DFT results

compound	space group	functional	remark	E_f [eV atom⁻¹]
Li6CoMnN4	I222, #23	PBEsol	doubtful	-0.55
HfSnO4	P-4m2, #115	PBE	-	-2.44
InGa2AlAs4	Pm, #6	LDA	-	-0.32
HfTiNO	R3m, #160	LAK	doubtful: it includes the strain energy of another functional's geometry	-2.10